Computed values

## wurtzite GaN with 16.7% Zn and 16.7% Zr on the cation sublattice, film orientation (0001), biaxial strain 0%, one Ga32Zn8Zr8N48 SQS, switching path: uniform, via layered hexagonal
r2SCAN+rVV10 results
remark: this method missed its lab check; real films switch at far lower fields
intrinsic coercive field from max. dE/dP along the path, forward switching: 30.6 MV/cm
intrinsic coercive field for backward switching, from the steepest slope of the energy path: 30.5 MV/cm

## cubic Ga1 P1 (F-43m), cleavage on the (111) plane, cleavage between adjacent Ga and P planes spaced 2.36 Å apart
DFT (r2SCAN) results
maximum atomic moment m_max at a rigid cleavage opening of 1.9 Å: 0.12 μ_B
maximum atomic moment m_max at a rigid cleavage opening of 2.6 Å: 0.14 μ_B
maximum atomic moment m_max at a rigid cleavage opening of 3.6 Å: 0.15 μ_B

## monoclinic Co2 Pd1 Se12 Ta4 (C2/m), geometry optimized at the r²SCAN level, axis convention b < a < c
LAK results
remark: without dispersion, so weakly bound layers or chains may lie too far apart; its Fermi surface is small, so slight doping could change this greatly
ρλ (constant λ, from direction-averaged σ): 177 ×10⁻¹⁶ Ω m²

## bare Pd(111), ordered monolayer of the phosphonic acid C4H11O3P (R-PO(OH)2 → RPO3H* + ½ H2, R = butyl), 3.81 molecules per nm², 1 per cell
BEEF-vdW on rev-vdW-DF2 geometries results
remark: not checked against measurements; r2SCAN+rVV10's magnetism here may be an artefact
SAM formation energy per molecule vs the unfunctionalized surface and gas-phase precursor (negative if exothermic): -0.71 eV
φ (uncoated substrate): 5.47 eV